RPBE//r2SCAN+rVV10 gives the reaction 1/2 I2(g) → I(surface) on initially unpassivated iridium (111) surface with iodine adsorbed to an areal density of 5.2 atoms/nm² (cell area 0.76 nm²) (remark: r2SCAN+rVV10 missed its lab check) a mean reaction energy (from zero up to this coverage) of -1.15 eV and a mean reaction energy (from 3.9 per nm² up to this coverage) of -0.99 eV.

rev-vdW-DF2 gives Mo(321) slab with a SiH₃ adsorbate layer (A = 1.11 nm²) a work function (0.9 per nm²) of 4.53 eV, a mean Bader charge per adsorbate (0.9 per nm²) of -0.60 e, a work function (2.7 per nm²) of 4.65 eV, a mean Bader charge per adsorbate (2.7 per nm²) of -0.61 e, a work function (7.2 per nm²) of 4.71 eV and a mean Bader charge per adsorbate (7.2 per nm²) of -0.38 e.

a collision-limit estimate on ωB97M(2)//PBE0-D3(BJ) predicts that the gas-phase reaction Sc(OiPr)3 → Sc(OiPr)2 + OiPr (remark: not checked against measurements) has a log10 of an upper bound on the high-pressure rate constant in s⁻¹ (200 °C) of -33.9, a log10 of an upper bound on the high-pressure rate constant in s⁻¹ (300 °C) of -24.7 and a log10 of an upper bound on the high-pressure rate constant in s⁻¹ (400 °C) of -18.2.

r2SCAN-D4/SMD//B3LYP-D4 gives the aqueous oxidation of the Si-Si bond of SiHF-Si on an edge of a ten-atom cage cut from silicon and capped with H, as on a (100) face (a cluster model of silicon) by peracetic acid (3 further explicit waters, etchant at 1 mol/L, multistep oxidation) (remark: this method missed its lab check; in ωB97M-V/SMD it lies below a neighboring minimum, so is no barrier from that side) a Gibbs energy of the first transition state relative to the separated reactants (Si-O forms and H transfer, 25 °C) of 26.8 kJ/mol.

PBEsol on r2SCAN geometries gives Ag on Ti's site in TiSi2 (Fddd) (remark: not checked against measurements) a solution energy (against bulk Ag and bulk Ti) of 3.42 eV.

PBEsol + a Boltzmann-Landauer line model predicts that a polycrystalline C11b MoSi2 interconnect line with a 1 nm nonconducting liner (trench twice as deep as wide, 295 K, diffuse walls, grain length a third of the conductor's width) (remark: not checked against measurements; some of the line model's inputs missed their lab checks; the grain boundaries' resistance may depend on the cell; the grain boundaries' resistance may not be converged) has a resistance per length (12 nm wide trench) of 34600 Ω/μm.

B3LYP-D4/C-PCM gives the second intermediate in the aqueous oxidation of the Ge-Si bond of Ge(SiH3)(OH)2-SiH3 (a cluster model of SiGe) by H2O2 (2 further explicit waters, etchant at 1 mol/L, multistep oxidation; at this point: with the bond whole) a Ge-Si distance (bond to the leaving group) of 2.774 Å.

r2SCAN+rVV10 gives tetragonal (P42/nmc) Hf0.5Zr0.5O2 with Co on 3.12% of the cation sites and compensating vacancies on 1.56% of the O sites (stress-free, one quasi-random Zr16Hf15CoO63 cell) (remark: not checked against measurements) a shortest edge of the pseudocubic cell of 5.065 Å, a middle edge of the pseudocubic cell of 5.066 Å and a longest edge of the pseudocubic cell of 5.175 Å.

HSE06 on r2SCAN+rVV10 geometries gives wurtzite Al0.83Sc0.17N with Lu on 12.5% of the cation sites (stress-free, one quasi-random Al34Sc8Lu6N48 cell, lowest unconstrained path found for polarization reversal in 48 formula units) a calculated band gap (at the transition state) of 4.07 eV.

transition-state theory on optB88-vdW//r2SCAN+rVV10 gives FC6H4NH2 adsorbed on clean W(110) surface (10 Pa gas pressure, 1.13 nm² cell) (remark: not checked against measurements) a log10 of the equilibrium fractional coverage by the intact molecule, ignoring reactions (250 °C) of 0.0.

ωB97M-V//ωB97X-D3(BJ) predicts that the gas-phase dissociative electron attachment e⁻ + GeH2(SMe2) → GeH2⁻ + Me2S (remark: not checked against measurements) has a thermochemical threshold energy at 0 K of -0.08 eV.

HISS predicts that an O vacancy in amorphous In-Ga-Zn oxide (In:Ga:Zn = 2:1:3) (mean over samples, Fermi level at the conduction band minimum, against ½O2) (remark: a learned potential made the glass; not checked against measurements) has a formation energy at the most stable site (charge +2) of 2.41 eV and a formation energy at the most stable site (charge 0) of 2.83 eV.